Simulation summary

* MgNiO2 (space group No. 123): HSE06 hybrid DFT formation energy -2.15 eV atom⁻¹